Compound & Space group & Case & Functional & Remark & Result \\
\hline
4H-SiC & - & Be incorporated on the Si sublattice ($\mathrm{Be_{Si}}$), 4H polytype, charge 0, spin 1, on the hexagonal site of Si, about Cs symmetry, nucleus: Si with 4 C at 1.87 to 1.89 Å, 1.87 Å from the atom with the most spin, mean of 2 alike & HSE06 & - & site spin magnetisation (Voronoi-cell integration) 0.001 electrons; integrated s spin density inside the atomic PAW sphere -0.003 electrons; site-projected net spin of p character (PAW sphere) -0.006 electrons; d-projected spin magnetization within the atom's PAW sphere 0.007 electrons \\
GaP & - & vacancy–Si complex ($\mathrm{V_{Ga}}$–$\mathrm{Si_{Ga}}$), charge +1, spin 3/2, about Cs symmetry, nucleus: Ga with 4 P at 2.34 to 2.39 Å, 5.98 Å from the atom with the most spin, mean of 2 alike & HSE06 & the ground state is unsure & site spin magnetisation (Voronoi-cell integration) 0.009 electrons; integrated s spin density inside the atomic PAW sphere -0.004 electrons; d-projected spin magnetization within the atom's PAW sphere 0.010 electrons \\
ferroelectric orthorhombic HfO$_{2}$ & - & Si–La complex ($\mathrm{Si_{Hf}}$–$\mathrm{La_{Hf}}$), charge 0, spin 1/2, about C1 symmetry, nucleus: Hf with 7 O at 2.05 to 2.31 Å, 2.16 Å from the atom with the most spin & PBEsol on HSE06 geometries & a lower, rearranged state exists; the electron may be partly the host's own & site spin magnetisation (Voronoi-cell integration) 0.005 electrons \\
monoclinic ZrO2 & P21/c & Cl on O's site next to Sr on Zr's site, charge -2, spin 1/2, on the O site with 3 Zr at a mean 2.09 Å, about C1 symmetry, nucleus: Zr with 7 O at 2.05 to 2.27 Å, 5.57 Å from the atom with the most spin & HSE06 & - & site spin magnetisation (Voronoi-cell integration) 0.004 electrons; integrated s spin density inside the atomic PAW sphere 0.001 electrons; d-projected spin magnetization within the atom's PAW sphere 0.003 electrons \\
α-quartz SiO$_{2}$ & #154 & Li–Zr complex ($\mathrm{Li_{i}}$–$\mathrm{Zr_{Si}}$), charge 0, spin 1/2, about C2 symmetry, nucleus: Si with 4 O at 1.59 to 1.62 Å, 3.2 Å from the atom with the most spin, mean of 2 alike & HSE06 & - & site spin magnetisation (Voronoi-cell integration) 0.003 electrons \\
sinoite (Si$_{2}$N$_{2}$O) & - & Al–Al complex ($\mathrm{Al_{Si}}$–$\mathrm{Al_{Si}}$), charge 0, spin 1, about C1 symmetry, nucleus: Si with 1 O at 1.61 Å and 3 N at 1.70 to 1.76 Å, 4.35 Å from the atom with the most spin & r2SCAN on HSE06 geometries & - & site spin magnetisation (Voronoi-cell integration) -0.007 electrons \\
cubic diamond (C) & - & substitutional Ru ($\mathrm{Ru_{C}}$), charge +1, spin 1/2, about D2d symmetry, nucleus: C with 4 C at 1.52 to 1.56 Å, 2.57 Å from the atom with the most spin, mean of 4 alike & r2SCAN on HSE06 geometries & not a gapped ground state in this method & site spin magnetisation (Voronoi-cell integration) 0.019 electrons \\
ordered Hf$_{0.5}$Zr$_{0.5}$O$_{2}$ & #7 & W–Sr complex ($\mathrm{W_{Hf}}$–$\mathrm{Sr_{Hf}}$), polar orthorhombic phase, Hf and Zr in alternate (001) planes, charge -2, spin 1, about C1 symmetry, nucleus: Zr with 7 O at 2.04 to 2.25 Å, 3.43 Å from the atom with the most spin & DD-PBE0 on HSE06 geometries & - & site spin magnetisation (Voronoi-cell integration) 0.005 electrons \\
Si & - & S–Pt complex ($\mathrm{S_{Si}}$–$\mathrm{Pt_{Si}}$), charge +1, spin 1/2, about C1 symmetry, nucleus: Pt with 3 Si at 2.33 to 2.35 Å and 1 S at 2.45 Å, part of the defect and with the most spin & r2SCAN on HSE06 geometries & - & site spin magnetisation (Voronoi-cell integration) 0.226 electrons \\
InP & - & H–O complex ($\mathrm{H_{i}}$–$\mathrm{O_{P}}$), charge +1, spin 1/2, about C3v symmetry, nucleus: In with 1 H at 2.42 Å and 3 P at 2.54 Å, 2.42 Å from the atom with the most spin & HSE06 & this charge is never the stable one & site spin magnetisation (Voronoi-cell integration) 0.237 electrons; integrated s spin density inside the atomic PAW sphere 0.056 electrons; site-projected net spin of p character (PAW sphere) 0.224 electrons; d-projected spin magnetization within the atom's PAW sphere 0.009 electrons \\
hexagonal La$_{2}$O$_{3}$ & #164 & Zr–N complex ($\mathrm{Zr_{La}}$–$\mathrm{N_{O}}$), charge +1, spin 1/2, on the O site with 6 La at a mean 2.73 Å, about C1 symmetry, nucleus: La with 6 O at 2.35 to 2.72 Å and 1 N at 2.76 Å, 2.76 Å from the atom with the most spin & HSE06 & this charge is never the stable one & site spin magnetisation (Voronoi-cell integration) -0.002 electrons; d-projected spin magnetization within the atom's PAW sphere -0.002 electrons \\
GaAs & - & vacancy–Se complex ($\mathrm{V_{Ga}}$–$\mathrm{Se_{As}}$), charge 0, spin 1, about Cs symmetry, nucleus: Se with 3 Ga at 2.47 to 2.48 Å, part of the defect, 3.89 Å from the atom with the most spin & r2SCAN on HSE06 geometries & the ground state is unsure & site spin magnetisation (Voronoi-cell integration) 0.018 electrons \\
AlN & - & Zr–Hf complex ($\mathrm{Zr_{Al}}$–$\mathrm{Hf_{Al}}$), charge -1, spin 1/2, about Cs symmetry, nucleus: Hf with 5 N at 2.08 to 2.86 Å, part of the defect, 2.78 Å from the atom with the most spin & PBEsol on HSE06 geometries & - & site spin magnetisation (Voronoi-cell integration) 0.179 electrons \\
zinc-blende Si$_{0.5}$Ge$_{0.5}$ & #216 & Ag incorporated on the Si sublattice ($\mathrm{Ag_{Si}}$), an ordered alloy, charge -1, spin 1, about C3v symmetry, nucleus: Ge with 3 Si at 2.36 to 2.37 Å and 1 Ag at 2.44 Å, 2.44 Å from the atom with the most spin & r2SCAN on HSE06 geometries & the ground state is unsure & site spin magnetisation (Voronoi-cell integration) 0.010 electrons \\
Ge & - & substitutional Cd ($\mathrm{Cd_{Ge}}$), at the measured lattice, charge -1, spin 1/2, about Cs symmetry, nucleus: Ge with 4 Ge at 2.44 to 2.46 Å, 6.25 Å from the atom with the most spin, mean of 2 alike & PBEsol on HSE06 geometries & probably depends on the cell's size; sensitive to the k-mesh & site spin magnetisation (Voronoi-cell integration) 0.024 electrons \\
cubic Y$_{2}$O$_{3}$ & - & H–Ge complex ($\mathrm{H_{i}}$–$\mathrm{Ge_{Y}}$), charge -1, spin 1/2, on the Y site with 6 O at a mean 2.28 Å, about C1 symmetry, nucleus: Y with 6 O at 2.13 to 2.37 Å, 3.42 Å from the atom with the most spin & r2SCAN on HSE06 geometries & this charge is never the stable one & site spin magnetisation (Voronoi-cell integration) 0.037 electrons \\
beta-Ga2O3 & C2/m & S on O's site next to Zn on Ga's site, charge 0, spin 1/2, on the Ga site with 4 O at a mean 1.84 Å and the O site with 3 Ga at a mean 1.91 Å, about Cs symmetry, nucleus: Ga with 5 O at 1.94 to 2.12 Å and 1 S at 2.32 Å, 2.32 Å from the atom with the most spin, mean of 2 alike & DD-PBE0 on HSE06 geometries & this charge is never the stable one & site spin magnetisation (Voronoi-cell integration) -0.002 electrons \\
rutile TiO$_{2}$ & #136 & W incorporated on the Ti sublattice ($\mathrm{W_{Ti}}$), charge 0, spin 1, about Cs symmetry, nucleus: Ti with 6 O at 1.93 to 2.00 Å, 3.56 Å from the atom with the most spin & r2SCAN on HSE06 geometries & - & site spin magnetisation (Voronoi-cell integration) 0.071 electrons \\